[r2SCAN with half a core hole] a-InGaZnO (In:Ga:Zn = 2:3:1), O atom (neighbours Ga at 1.93 Å (which has 4 O), In at 2.16 Å (6 O), In at 2.18 Å (5 O), In at 2.41 Å (6 O)), quenched, defect-free, sample ID 2, 1 eV broadening applied, energy calibrant: measured ZnO peak (remark: not checked against measurements; a learned potential made the glass): cross section at the 1st of 2 maxima in the O K-edge NEXAFS spectrum = 1.18 Mb, σ_peak (O K-edge, 2nd of 2 peaks) = 0.88 Mb
[r2SCAN] wurtzite BeO (P63mc), Li on Be's site next to a vacancy of O, in its lowest form at each charge (remark: not checked against measurements): acceptor level (0/1-) above E_v = 4.23 eV, pressure dependence of the (0/-1) level above E_V, d(E_T − E_V)/dP = -11 meV/GPa, pressure coefficient of the energy separation from the (0/-1) level up to the CBM = 61 meV/GPa
[r2SCAN] bixbyite In₂O₃ (Ia3̄, cubic), As atom occupying an O lattice site (As_{O}), total magnetic moment 0 μB for q = +3 and 1 μB for q = +2, metastable configuration at q = +3 (remark: it has rearranged away from the named sites; a lower electronic state was found; one charge is never the lowest (negative U); one vibration describes it poorly; from an extrapolated curve; such values missed their lab check): Huang–Rhys factor in charge state +2, starting from the geometry of charge state +3 = 42
[r2SCAN] amorphous In-Zn oxide (In:Zn = 1:2), Zn atom (bonded to 4 O; 3.34 Å from the defect) at an O vacancy (charge +2; the missing O was bonded to 2 In and 2 Zn; nearest metals Zn at 2.2 Å, In at 2.5 Å, Zn at 2.6 Å, In at 2.6 Å and Zn at 3.3 Å) (remark: not checked against measurements; a learned potential made the glass; without the cell's charged background, about 0.2 eV higher per unit of positive charge; with the core hole its sign may differ): initial-state zinc 1s core-electron binding energy minus its mean value in the film without defects = 0.08 eV, defect-induced initial-state shift in the Zn 1s binding energy of the same atom = -0.03 eV
[r2SCAN with semicore states] amorphous indium-gallium oxide (1:2 In:Ga), Ga atom (bonded to 4 O at 1.85 to 1.90 Å), defect-free, melt-quenched sample 5 (remark: such values missed their lab check; a learned potential made the glass): ⁷¹Ga QCC (C_Q) = 17.7 MHz
[r2SCAN] a-InGaZnO (In:Ga:Zn = 1:3:2), O atom (bonded to 1 In, 1 Ga and 1 Zn; 3.75 Å from the defect) at an O vacancy (charge +2; the missing O was bonded to 2 Ga and 1 Zn; nearest metals Ga at 1.9 Å, Zn at 2.1 Å, Ga at 2.6 Å, Ga at 3.2 Å and Zn at 3.3 Å) (remark: not checked against measurements; a learned potential made the glass; without the cell's charged background, about 0.2 eV higher per unit of positive charge; with the core hole its sign may differ): initial-state oxygen 1s core-electron binding energy minus its mean value in the film without defects = -0.20 eV, defect-induced initial-state shift in the O 1s binding energy of the same atom = 0.26 eV
[HSE06] Ga_As centre near the interface of Al₂O₃-capped In₀.₅Ga₀.₅As(110), distance into In₀.₅Ga₀.₅As from interface 1 of 3.1 Å, interface 1 being the upper (110) face of In₀.₅Ga₀.₅As against Al₂O₃, neighbours 2 Ga + 2 In (remark: one site in one model; one charge is only metastable; this method missed its lab check; includes rebonding): ΔQ between the relaxed geometries of charge states 0 and -2 = 17.8 amu^½ Å
[HSE06 on r2SCAN geometries] amorphous In-Ga-Zn oxide (In:Ga:Zn = 1:4:1), O atom (bonded to 1 In, 1 Ga and 2 Zn; 3.33 Å from the defect) at an O vacancy (charge 0; the missing O was bonded to 1 In, 1 Ga and 1 Zn; nearest metals In at 2.3 Å, Zn at 2.3 Å, Ga at 2.6 Å, Ga at 2.6 Å and Zn at 3.2 Å) (remark: such values missed their lab check; a learned potential made the glass; it may ionize in a larger cell; includes a lasting rearrangement of the glass): ¹⁷O QCC (C_Q) = 2.48 MHz
[HSE06 on r2SCAN+rVV10 geometries] tetragonal (P42/nmc) Hf0.5Zr0.5O2 with Sr on 6.25% of the cation sites and compensating vacancies on 3.12% of the O sites, clamped to the polar phase's (001) plane at 0% biaxial strain, in its own lowest orientation, one quasi-random Hf15Zr15Sr2O62 cell (remark: not checked against measurements; the tetragonal cell is distorted, and is tetragonal only on average): HOMO offset relative to the polar Pca2_1 film, with levels aligned at the anions = -0.04 eV, conduction band edge relative to that of the polar Pca21 film, with levels aligned at the anions = 0.43 eV
[RPBE on r2SCAN geometries] WSi₂ (I4/mmm, tetragonal), Cd impurity, chemical potentials bounded by the elemental phases or spontaneous vacancy formation, competing compounds not considered (remark: not checked against measurements; may not be converged with the cell's size; a lower, disordered structure isn't counted; this route is in doubt): W-rich equilibrium activation enthalpy of interstitial diffusion, with its most stable site as the zero of energy = 6.92 eV, Si-rich equilibrium activation enthalpy of interstitial diffusion, with its most stable site as the zero of energy = 6.47 eV
[rev-vdW-DF2] adsorbed NH on the (100) surface of rhodium, slab area 1.16 × 10⁻¹⁴ cm² per cell (remark: lies above a mixture of thinner and denser layers in rev-vdW-DF2): work function of the adsorbate-covered surface at 8.6 per nm² = 3.08 eV, average Bader charge per adsorbate at a coverage of 8.6 nm⁻² = -0.56 e
[HSE06] quartz (SiO₂) (P3₂21, trigonal), S-C pair (S_{O}–C_{O}), ground-state configuration in each charge state (remark: not checked against measurements): donor level (1+/0) above E_v = 3.53 eV, pressure dependence of the (+1/0) level above E_V, d(E_T − E_V)/dP = 55 meV/GPa, pressure coefficient of the energy separation from the (+1/0) level up to the CBM = 51 meV/GPa
[r2SCAN] amorphous indium-zinc oxide (2:1 In:Zn), In atom (bonded to 6 O and 1 H; to 6 O without the defect; 2.11 Å from the defect) at interstitial H (charge -1; as H on metal; nearest metals Zn at 1.7 Å, In at 2.1 Å, In at 2.2 Å, In at 3.0 Å and In at 3.0 Å) (remark: such values missed their lab check, which had only other elements; a learned potential made the glass; usually not the lowest form at this charge; the sign means little, as η is near 1): ¹¹⁵In quadrupolar coupling constant C_Q = 104 MHz, electric-field-gradient (EFG) asymmetry η = 0.95
[PBEsol on r2SCAN geometries] Ni₃Si (Pm3̄m, cubic), Mo impurity, chemical potentials bounded by the elemental phases or spontaneous vacancy formation, competing compounds not considered (remark: not checked against measurements): Ni-rich equilibrium activation enthalpy of interstitial diffusion, with its most stable site as the zero of energy = 6.53 eV, Si-rich equilibrium activation enthalpy of interstitial diffusion, with its most stable site as the zero of energy = 5.48 eV
[HSE06//r2SCAN+rVV10] Ge(111) capped by a monolayer of H, one on each topmost Ge, periodic surface cell, 1.25 nm² in area: E_VBM − E_vac for the upper half of the slab = -4.70 eV, E_LUMO − E_vac for the upper half of the slab = -3.52 eV
[transition-state theory with Eckart tunneling on ωB97M-V//ωB97X-D3(BJ)] gas-phase protolysis W((CH3)3CN)2(N(CH3)2)2 + CH3OH → W((CH3)3CN)2(N(CH3)2)(CH3O) + HN(CH3)2 (remark: this method missed its lab check on rates): log₁₀ of the rate coefficient in cm³ molecule⁻¹ s⁻¹ at 100 °C in the high-pressure limit = -16.6, log₁₀ of the rate coefficient in cm³ molecule⁻¹ s⁻¹ at 200 °C in the high-pressure limit = -16.4, log₁₀ of the rate coefficient in cm³ molecule⁻¹ s⁻¹ at 300 °C in the high-pressure limit = -16.2, log₁₀ of the rate coefficient in cm³ molecule⁻¹ s⁻¹ at 400 °C in the high-pressure limit = -16.0